[DFT-r2SCAN] GaSb2O6 [P42/mnm]: principal EFG component Vzz at the Ga site = 2.26 ×10²¹ V/m², quadrupole asymmetry parameter for gallium = 0.53, Ga quadrupolar coupling magnitude = 9.35 MHz, highest-frequency Ga NQR line = 4.89 MHz, principal EFG component Vzz at the Sb site = 4.45 ×10²¹ V/m², quadrupole asymmetry parameter for antimony = 1